Computed values

HSE06 predicts that Cs3H2F (No. 71) has a bulk modulus of 13 GPa. rVV10 gives a two-dimensional crystal of SnB2O3F2 (No. 157) (thickness of 2 layers) a cleavage energy of 2.23 J/m².